compound  system  functional  remark  Ni-Al bond length (min) [Å]  longest Ni–Al bond [Å]  bond distance R(Ni–Ni) [Å]  interatomic distance of the Ni-As bond (substrate to adsorbate) [Å]
clean (110) surface of NiAl  surface Ni atom (bonded to 6 Al and 4 Ni, and to As of the adsorbate; level with the adsorbate-free surface's top heavy atom) beside intact adsorbed AsH3, adsorption density 1.08 nm⁻²  r2SCAN+rVV10  at best metastable, as a reacted form is lower  2.51  2.52  2.91  2.30